Simulation summary

According to PBEsol, CoPd₄In₃ [P2/m, No. 10] ((001) biaxial strain, ε = -0.8%) has a unit-cell parameter a of 5.532 Å, a unit-cell edge length b of 4.150 Å, a unit cell dimension c of 5.536 Å, a volumetric mass density of 10.86 g/cm^3, a mean NN distance of 2.709 Å and a smallest first-neighbour distance of cobalt of 2.700 Å.